Computed values

| Formula | Symmetry | Theory | Calculated band gap [eV] |
|---|---|---|---|
| NaMoO₃(OH)·H₂O | P2₁, No. 4 | HSE06 | 3.73 |
| HgZr(AsO4)2 | C2/m | r²SCAN | 3.43 |
| actinium aluminum sulfide Ac₃AlS₆ | Cmc2₁, No. 36 | r²SCAN | 2.87 |
| GeSi2O6 | P42/mnm | HSE06 | 5.93 |
| Th4PdAg | I422 | r²SCAN | 0.00 |
| sodium niobium selenide NaNbSe₂ | P6₃/mmc, No. 194 | HSE06 | 0.98 |
| LuSb₂O₄Cl | R-3m, No. 166 | HSE06 | 3.20 |
| GeMoN2S | P3m1 | DD-r2SCANH with spin-orbit coupling | 1.88 |